DFT results

compound; symmetry; experiment; method; remark; formation energy [eV/atom]
RbH₂PO₃Te; Cm; -; MACE-MPA-0 (machine-learned potential); -; -1.5
rutile TiO2; P42/mnm; formation enthalpy -944 kJ/mol, or -3.261 eV/atom (rutile, 298 K); SevenNet-l3i5+D3(BJ) (machine-learned potential); -; -3.1
ScYAl₂O₆; R32; -; PBE; doubtful: it includes the strain energy of another functional's geometry; -3.2
NbW₂Ta; P4mm; -; WC; doubtful: it includes the strain energy of another functional's geometry; -0.1
PbHgTe2; P3m1; -; LDA; -; -0.1
TaNbN; P3m1; -; r2SCAN; doubtful: it includes the strain energy of another functional's geometry; -0.9
Pt2Co2SiGe3; Pm; -; PBEsol; -; -0.5
MnFe₆Pd; P4/mmm; -; PBE; -; 0.1
Hf₂MnGa₂Si; Pbcm; -; PBE; -; -0.4
IrCo₇; Fmmm; -; r2SCAN; doubtful: it includes the strain energy of another functional's geometry; 0.0
CoNi2Cu2; R3m; -; r2SCAN; doubtful: it includes the strain energy of another functional's geometry; 0.0
Ge5S2Se3; Immm; -; PBEsol; -; -0.3
LaYSc₂O₆; P6̄m2; -; SevenNet-0 (machine-learned potential); -; -3.5
Mg2Hg2SeTe3; Fmm2; -; PET-OMAD-S (machine-learned potential); -; -0.5
KNaTa₂O₆; P4/mmm; -; SevenNet-l3i5+D3(BJ) (machine-learned potential); -; -2.7
SnReS₃Te; P3m1; -; vdW-DF2; doubtful: it includes the strain energy of another functional's geometry; -0.1